DFT results

- post-reactive complex in the gas-phase reaction of ZrF3I with HI to give ZrF2I2 and HF, calculated as a singlet: ωB97X-D3(BJ) r(Zr–F) of the scissile bond 2.46 Å, Mayer bond order for the zirconium–fluorine bond that undergoes cleavage in the reaction 0.21, r(H–I) of the scissile bond 2.56 Å, Mayer bond order for the hydrogen–iodine bond that undergoes cleavage in the reaction 0.08, Zr-I bond distance (bond that forms during the reaction) 2.73 Å, Zr–I Mayer BO (bond made in the reaction) 0.94